Compound & Space group & System & Functional & Remark & Result \\
\hline
amorphous gallium zinc oxide with an atomic Ga:Zn ratio of 1:2 & - & Zn atom (bonded to 4 O; 3.60 Å from the defect) at interstitial H (charge -1; as H on metal; nearest metals Ga at 1.7 Å, Zn at 1.7 Å, Ga at 2.6 Å, Zn at 2.9 Å and Zn at 3.3 Å) & LAK on r2SCAN geometries & such values missed their lab check; a learned potential made the glass; usually not the lowest form at this charge & ⁶⁷Zn quadrupole coupling constant (C_Q) -20.1 MHz \\
rhombohedral lanthanum aluminate & - & Sr dopant on a La site (SrLa), lowest-energy configuration for each charge state & HSEsol & rough, as the host's stress is far from linear; the supercell may bias an open shell's anisotropy; not checked against measurements & min eig(Pij), elastic dipole tensor, q = +1, EF − E_VBM = 0 (positive for expansion) -2.3 eV; median eigenvalue of Pij for q = +1 and EF = Ev (positive = lattice expansion) 0.6 eV; largest principal value of the elastic dipole tensor in charge state +1 with the Fermi level at the VBM (positive for lattice expansion) 5.2 eV \\
amorphous In-Ga oxide (In:Ga = 2:1) & - & O atom (bonded to 2 In and 1 Ga; 3.31 Å from the defect) at interstitial H (charge -1; as H on metal; nearest metals In at 1.9 Å, In at 2.0 Å, In at 2.3 Å, Ga at 3.2 Å and In at 3.3 Å) & LAK on r2SCAN geometries & such values missed their lab check; a learned potential made the glass; usually not the lowest form at this charge & oxygen-17 quadrupolar coupling C_Q 4.03 MHz \\
Si₀.₅Ge₀.₅(100)-(2×1):H (one H per dimer atom) & - & etch step (*Ge)(*Si)(*SiH)GeH + H2O(g) → (*Ge)(*SiH)GeH(OH) + *SiH (H2O breaking the Ge-Si back bond), initial Ge coordination: H 1.54, Si 2.40, Si 2.46, Ge 2.44 Å, 2.40 Å bond broken, cell area 1.22 nm² & r2SCAN+rVV10 & this method missed its lab check on barriers; one random arrangement of the alloy & reaction barrier measured from the adsorbed initial state 1.86 eV; TS energy relative to isolated reactants 1.60 eV; reverse barrier 1.00 eV; ΔE‡_overall (maximum of Ej − Ei with state j after state i) 1.86 eV \\
aniline adsorbed on bare diamond(100), with symmetric dimers (2×1) & - & molecular adsorption, coverage 0.99 nm⁻² & r2SCAN+rVV10 & - & distortion energy of the surface on adsorption 2.38 eV; deformation energy of the adsorbate 6.28 eV; adsorbate-slab interaction energy, excluding deformation energies -14.53 eV; adsorption energy contribution from nonlocal vdW correlation -0.65 eV \\
amorphous-phase Ga₂O₃ & - & O atom (bonded to 3 Ga; 2.66 Å from the defect) at interstitial H (charge -1; as H on metal; nearest metals Ga at 1.5 Å, Ga at 2.6 Å, Ga at 2.6 Å, Ga at 2.7 Å and Ga at 3.4 Å) & r²SCAN & not checked against measurements; a learned potential made the glass; usually not the lowest form at this charge; without the cell's charged background, about 0.2 eV higher per unit of positive charge; with the core hole its sign may differ & initial-state O 1s core-level shift (CLS) from the mean O binding energy in the defect-free film -0.28 eV; O 1s binding energy shift without final-state effects, relative to the same atom in the absence of the defect -0.35 eV \\
baddeleyite-type hafnium oxide & - & vanadium dopant on a Hf site, charge 0, spin 1/2, about C1 symmetry, nucleus: V with 7 O at 1.84 to 2.34 Å, part of the defect and with the most spin & HSE & not checked against measurements & ⁵¹V nuclear quadrupole coupling constant (NQCC) 10.9 MHz; EFG asymmetry parameter η 0.43 \\
H₃PO₄-mediated scission of the B–N bond in B(NH₂)₂–NHB(NH₂)₂ in water (boron nitride cluster model) & - & 3 additional explicit water molecules, 1 M etchant, associative mechanism & ωB97M-V/SMD//B3LYP-D4 & this method missed its lab check; probably overstates the barrier, as another protonated group would leave first & electronic part (gas phase) of the Gibbs activation barrier at 25 °C -48.3 kJ mol⁻¹; contribution of implicit solvation to the free energy of activation at 25 °C 111.5 kJ mol⁻¹; zero-point vibrational energy (ZPVE) contribution to the Gibbs energy of activation at 25 °C -13.0 kJ mol⁻¹; ΔH_therm contribution to ΔG‡(25 °C) 1.0 kJ mol⁻¹; contribution of the entropy of activation to ΔG‡ at 25 °C (−TΔS‡) -1.9 kJ mol⁻¹ \\
amorphous Y2O3 & - & one Ar atom, at one cell's bottleneck, in a ring of 5 Y and 5 O atoms, centred 1.61 Å from the nearest atom of the undisturbed glass, closest contact Ar to O 2.66 Å, at the transition state & r2SCAN+rVV10 & a learned potential made the glass; bonds of the glass change; one of the path's saddles is unconfirmed, so the barrier may be too low; a lower path may be missing & net charge on the Ar atom by Bader partitioning -0.07 e; maximum atomic displacement of the glass 1.39 Å; E_strain (glass) 2.62 eV \\
the reaction MoH2Cp2* → MoH2(Cp)* + (Cp)* on Mo(110) precovered with 11.4 NH per nm² & - & 1.75 nm² cell & r2SCAN+rVV10//rev-vdW-DF2 & the same calculation in rev-vdW-DF2 missed its lab check on clean surfaces' barriers; the clean surface was searched harder than the layer; it binds differently on the clean surface & ΔEa,app (covered − clean), with gas-phase reference states 5.64 eV \\
3C-gallium phosphide & - & N-vacancy pair (NP–VGa), charge -1, spin 1, about C3v symmetry, nucleus: P with 4 Ga at 2.36 to 2.37 Å, 3.92 Å from the atom with the most spin, mean of 3 alike & r2SCAN on HSE06 geometries & - & Voronoi spin population of the atom 0.033 electrons \\
aluminum antimonide & F4̄3m & Sb primary knock-on atom (PKA), struck atom bonded to 4 Al, 14.3 eV transferred, single event, 144 atoms per cell, 0 K, initial momentum along [0.17 -1 0.01], 48° off the direction to a bonded atom, Al lying 4.8 Å downrange at a lateral offset of 1.8 Å & PBEsol on r2SCAN geometries & not checked against measurements & stored energy E_stored of the displacement damage after structural relaxation 5.97 eV \\
reaction in water of the H₂F₃⁻ anion with the silicon nitride model compound Si(NH₂)F₂-N(SiH₃)₂ to break the Si–N bond & - & 3 additional explicit water molecules, 1 M etchant, associative mechanism & ωB97M-V/SMD//B3LYP-D4 & this method missed its lab check & electronic energy of the reactant complex relative to the isolated reactants -28.8 kJ mol⁻¹; ΔEel(separated reactants → TS1, Si–F formation + H transfer) -27.4 kJ mol⁻¹; ΔEel (separated reactants → INT1 adduct) -79.8 kJ mol⁻¹; electronic energy of the second transition state (2 hydrogen transfers) with respect to the isolated reactants -78.2 kJ mol⁻¹; electronic energy of the second reaction intermediate (adduct) measured from the reactants at infinite separation -118.2 kJ mol⁻¹; ΔE(TS3) from separated reactants, Si–F formation with H transfer -100.4 kJ mol⁻¹ \\
amorphous indium zinc oxide with an atomic In:Zn ratio of 2:1 & - & O atom (bonded to 2 In and 1 Zn; to 2 In and 2 Zn without the defect; 2.88 Å from the defect) at an O vacancy (charge +2; the missing O was bonded to 3 In; nearest metals In at 2.0 Å, In at 2.3 Å, Zn at 3.3 Å, In at 3.3 Å and In at 3.6 Å) & HSE06 on r2SCAN geometries & such values missed their lab check; a learned potential made the glass; the structure isn't a minimum in HSE06; includes a lasting rearrangement of the glass & oxygen-17 quadrupolar coupling C_Q 5.02 MHz \\
α-germanium & - & vacancy-F pair (V_Ge–Fᵢ), lowest-energy configuration for each charge state & r²SCAN & one charge would lose its carrier to a band & donor level (0/+) above Ev -0.03 eV; ∂(ε(+1/0) − E_VBM)/∂P -12 meV/GPa; pressure coefficient of the (+1/0) transition level relative to the conduction band, as depth below the CBM 58 meV/GPa \\
gas-phase reaction Cr(Me-amd)3 + H2O → Cr(OH)(Me-amd)2 + HMe-amd & - & Me-amd: N,N'-dimethylacetamidinato & PBE0-D3(BJ) & not checked against measurements & entropy of reaction, ΔS_rxn (T = 298 K, P = 1 bar) 31 J/(mol K) \\
H₂O* + F* → HF* + OH* on Al/Cu-terminated η2-CuAl(001) (b < c < a setting) & - & - & r2SCAN+rVV10//rev-vdW-DF2 & not checked against measurements & surface reaction energy ΔE, each adsorbate in its own cell 0.93 eV \\
InGaZnO₄ (amorphous, quench rate = 3 K/ps) & - & O atom (bonded to 3 In and 1 Ga; 3.40 Å from the defect) at an O vacancy with one H 2.9 Å away (charge -1; as H on metal; the missing O was bonded to 3 In; the metals nearest to the vacant site are In at 1.9 Å, In at 1.9 Å, In at 2.0 Å, Zn at 2.9 Å and Ga at 3.5 Å) & r²SCAN & such values missed their lab check; a learned potential made the glass; metals trap two of the electrons, and in HSE06 such forms are almost never as stable as charge +1; includes a lasting rearrangement of the glass & oxygen-17 quadrupolar coupling C_Q -2.50 MHz; EFG asymmetry parameter η 0.15 \\
ZrSiO4 & I41/amd & N on O's site next to a vacancy of O, in its lowest form at each charge & r²SCAN & the spin is unsure; the pair may not be bound; not checked against measurements & V_rel (q = -3, EF = VBM) 6.3 Å³; trace of the relaxation volume tensor for q = -3, EF at the CBM -7.0 Å³; dE_f/dε_∥ ((001) biaxial strain, tension positive, charge state -3, EF = E_VBM) -14 meV/%; lowest slope of formation energy vs. tensile strain among defect orientations, uniaxial stress along [100], charge -3, Fermi level at the valence band maximum -19 meV/%; max. dE_f/dε over orientations (uniaxial stress ∥ [100], tensile ε > 0, q = -3, EF = E_VBM) 5 meV/% \\
gas-phase dissociative electron attachment e⁻ + ScCl2(NEt2) → ScCl(NEt2)⁻ (rearranged) + Cl & - & - & CCSD(T)//ωB97X-D3(BJ) & not checked against measurements; spin-contaminated & thermochemical threshold Eth(0 K) 4.46 eV \\
amorphous In-Zn oxide (In:Zn = 1:1) & - & Zn atom (bonded to 4 O at 1.93 to 2.05 Å), defect-free, quenched sample 5 & r2SCAN with semicore states & such values missed their lab check; a learned potential made the glass & ⁶⁷Zn quadrupole coupling constant (C_Q) 16.9 MHz \\
O interstitial in amorphous In-Ga-Zn-O (In:Ga:Zn = 1:4:1) & - & - & DD-PBE0 & a learned potential made the glass; not checked against measurements; it may sooner change its charge at some sites; a lower hop is often missed & standard deviation over sites of the lowest single-hop barrier (charge -2, the spare oxide ion moves on) 0.34 eV \\
AlN(0001), with three F for every four top Al atoms, after replacing 4.0 N per nm² by 3 F each & - & reaction N(surface) + 3 HF(g) → 3 F(surface) + NH3(g), 1.00 nm² cell & RPBE//r2SCAN+rVV10 & not checked against measurements; a rebuilt layer, which a real surface needn't reach; the polar slab has an unscreened field & integral reaction energy at this coverage, averaged from zero coverage -3.36 eV; ΔEr averaged over the coverage interval starting at 3.0 nm⁻² and ending at this coverage -2.83 eV \\
MgO & Fm-3m & Al on Mg's site next to a vacancy of Mg, in its lowest form at each charge & DD-r2SCAN & not checked against measurements & min eig(Pij), elastic dipole tensor, q = -1, EF − E_VBM = 0 (positive for expansion) -4.2 eV; median eigenvalue of Pij for q = -1 and EF = Ev (positive = lattice expansion) -1.8 eV; largest principal value of the elastic dipole tensor in charge state -1 with the Fermi level at the VBM (positive for lattice expansion) -1.4 eV \\